Calculated properties

* B20 manganese monogermanide: DFT-r2SCAN energy gain of noncollinear order over the lowest collinear state 0.0 meV per magnetic atom, non-collinear energy gain ΔE at fixed cell and atomic positions 0.0 meV per magnetic atom, energy gain of noncoplanar order over the lowest coplanar or collinear state 0.0 meV per magnetic atom, E(trial's own order) − E(lowest order found, collinear or not) 0.0 meV per magnetic atom, resultant moment per magnetic site with spin orientations relaxed 0.00 μ_B, magnetisation with non-collinear order allowed 0.00 T